formula  symmetry  theory  electron band mass [mₑ]
C$_{15}$H$_{15}$NO$_4$S  #2  r2SCAN+rVV10  11.00
cyclopentadienylzirconium tribromide  #2  r2SCAN+rVV10  18.00
sodium rhodium hydride (Na$_2$RhH$_5$)  #62  DFT-r2SCAN  0.84
Al$_2$Se$_2$BrCl  #8  r2SCAN+rVV10  0.42
thallium manganese chromium oxide (TlMnCr$_2$O$_8$)  #12  r2SCAN+U  9.60
CH$_5$N$_5$O$_6$PbS  #2  r2SCAN+rVV10  8.40
K2PmPuO6  Fm-3m  DFT-r2SCAN  10.00
SrV3O7  Pnma  r2SCAN+U  13.00
sodium manganese chromium selenide (Na$_2$MnCr$_2$Se$_6$)  #12  DFT-r2SCAN  1.10
Ca$_2$Sb$_2$O$_2$Se$_3$  #12  DFT-r2SCAN  0.32
K2BeSi4O10  P21/c  DFT-r2SCAN  0.53
Ce$_2$SF$_4$  #166  r2SCAN+U  46.00
Ba$_2$Sb$_2$O$_5$  #14  DFT-r2SCAN  0.62
BH$_3$Se  #26  r2SCAN+rVV10  0.49
Cu2FeSbO6  P1  r2SCAN+U  14.00
K4CaZn3F12  Im-3m  DFT-r2SCAN  0.53